CoPd (Cmcm), (021) surface, ending in Co over Pd by DFT (r2SCAN) => perpendicular relaxation of the outermost cobalt atoms away from the slab's central plane -0.09 Å
Sr4Te3Se (P2/c), (10-1) surface, ending in Sr4Te3Se over Sr4Te3Se by r2SCAN+rVV10 => perpendicular relaxation of the outermost strontium atoms away from the slab's central plane -0.09 Å, perpendicular relaxation of the outermost tellurium atoms away from the slab's central plane 0.10 Å, perpendicular relaxation of the outermost selenium atoms away from the slab's central plane -0.10 Å
PdF2 (Pa-3), (111) surface, ending in 3 F over F by DFT (r2SCAN) => perpendicular relaxation of the outermost fluorine atoms away from the slab's central plane -0.11 Å
Pb7SnTe8 (Fm-3m), (110) surface, ending in half a plane of Pb4Te4 over Pb3SnTe4 by r2SCAN+rVV10 => perpendicular relaxation of the outermost tellurium atoms away from the slab's central plane -0.05 Å, perpendicular relaxation of the outermost lead atoms away from the slab's central plane -0.31 Å
CaIn4Ni(010) surface (Cmcm), outermost layer half a layer of In, subsurface In by DFT (r2SCAN) => perpendicular relaxation of the outermost indium atoms away from the slab's central plane -0.19 Å
γ-In2Se3(10-10) surface, outermost layer Se, subsurface half a layer of Se, 2 In, half a layer of Se and Se by r2SCAN+rVV10 => perpendicular relaxation of the outermost selenium atoms away from the slab's central plane -0.10 Å
H5K3Zn(100) surface (I4/mcm), outermost layer K, subsurface 2 H by DFT (r2SCAN) => perpendicular relaxation of the outermost potassium atoms away from the slab's central plane -0.09 Å
Cu2Lu(001) surface (Imma), outermost layer 2 Cu, subsurface Lu by DFT (r2SCAN) => perpendicular relaxation of the outermost copper atoms away from the slab's central plane -0.07 Å
anti-Ruddlesden-Popper Ca4OSb2(101) surface (I4/mmm), outermost layer half a layer of CaO, subsurface Ca by r2SCAN+rVV10 => perpendicular relaxation of the outermost calcium atoms away from the slab's central plane -0.03 Å, perpendicular relaxation of the outermost oxygen atoms away from the slab's central plane -0.21 Å
EuHg(110) surface (Pm-3m), outermost layer EuHg, subsurface EuHg by DFT (r2SCAN) => perpendicular relaxation of the outermost europium atoms away from the slab's central plane 0.00 Å, perpendicular relaxation of the outermost mercury atoms away from the slab's central plane -0.14 Å
Ca3S2Se(10-12) surface (P-3m1), outermost layer Ca3S2Se, subsurface Ca3S2Se by DFT (r2SCAN) => perpendicular relaxation of the outermost calcium atoms away from the slab's central plane -0.08 Å, perpendicular relaxation of the outermost sulfur atoms away from the slab's central plane -0.01 Å, perpendicular relaxation of the outermost selenium atoms away from the slab's central plane 0.12 Å
Fe5CoGe6 (P2/m), (100) surface, ending in 0.5 Ge (out of FeGe3) over half a plane of FeCo, FeGe2.5 (out of FeGe3) and 2 Fe by DFT (r2SCAN) => perpendicular relaxation of the outermost germanium atoms away from the slab's central plane -0.22 Å
Ag4CaSb2(0001) surface (R-3m), outermost layer Ag, subsurface Ag and Sb by DFT (r2SCAN) => perpendicular relaxation of the outermost silver atoms away from the slab's central plane -0.43 Å
bcc Tl(110) surface, outermost layer Tl, subsurface Tl by DFT (r2SCAN) => perpendicular relaxation of the outermost thallium atoms away from the slab's central plane 0.03 Å
Ti4CrC5 (R-3m), (10-110) surface, ending in Ti4CrC5 over Ti4CrC5 by DFT (r2SCAN) => perpendicular relaxation of the outermost titanium atoms away from the slab's central plane -0.06 Å, perpendicular relaxation of the outermost chromium atoms away from the slab's central plane -0.27 Å
BiMoO8PRb2(101) surface (Ibca), outermost layer half a layer of O, subsurface O, half a layer of O and Rb by DFT (r2SCAN) => perpendicular relaxation of the outermost oxygen atoms away from the slab's central plane -0.52 Å
La2S5Sn(010) surface (Pbam), outermost layer half a layer of SnS, subsurface S by DFT (r2SCAN) => perpendicular relaxation of the outermost tin atoms away from the slab's central plane -0.35 Å, perpendicular relaxation of the outermost sulfur atoms away from the slab's central plane 0.13 Å
P2SeY3(10-12) surface (P-3m1), outermost layer Y, subsurface YP2Se by DFT (r2SCAN) => perpendicular relaxation of the outermost yttrium atoms away from the slab's central plane -0.21 Å
La2N2Se (C2/c), (001) surface, ending in half a plane of Se over La by DFT (r2SCAN) => perpendicular relaxation of the outermost selenium atoms away from the slab's central plane 0.00 Å
AgO2Yb(01-12) surface (R-3m), outermost layer O, subsurface YbAg by DFT (r2SCAN) => perpendicular relaxation of the outermost oxygen atoms away from the slab's central plane -0.16 Å
C4H8Li2O8(010) surface (P-1), outermost layer half a layer of H, subsurface half a layer of Li, O, half a layer of H and O by r2SCAN+rVV10 => perpendicular relaxation of the outermost hydrogen atoms away from the slab's central plane -0.23 Å
rhombohedral B4C (R-3m), (01-12) surface, ending in B over 2 B by DFT (r2SCAN) => perpendicular relaxation of the outermost boron atoms away from the slab's central plane -0.11 Å
Rb2AgVS4 (Fddd), (010) surface, ending in 2 S over Rb2AgV by r2SCAN+rVV10 => perpendicular relaxation of the outermost sulfur atoms away from the slab's central plane -0.20 Å
MgCu2 (Fd-3m), (110) surface, ending in half a plane of Cu over MgCu by DFT (r2SCAN) => perpendicular relaxation of the outermost copper atoms away from the slab's central plane -0.19 Å